We ran OFR2 on infinite-layer CaFeO2 (space group P4/mmm) (fixed CaCuO2 cell) and found that its calculated band gap is 0.00 eV.
When NbWGe (space group P-62m) is calculated with GGA-PBEsol, the D(E) averaged from about 0.2 eV below to about 0.2 eV above EF is 0.398 states/eV per atom, the Voigt–Reuss–Hill shear modulus is 104.3 GPa, the modulus of elasticity (Hill average) is 272.3 GPa, the C11 is 368.4 GPa, the C12 is 177.8 GPa and the C13 is 176.8 GPa.